Simulation summary

InAl2P2As (space group I-4m2) by HSE06@PBE -> calculated smallest direct gap 2.496 eV
KRhO2 (space group R-3m, #166) by PBEsol on HSE06 bands with spin–orbit coupling -> direction-averaged μ_e at 300 K 24.47 cm2/V·s, electron mobility perpendicular to the c axis at 300 K 28.59 cm2/V·s, electron mobility parallel to c at 300 K 16.23 cm2/V·s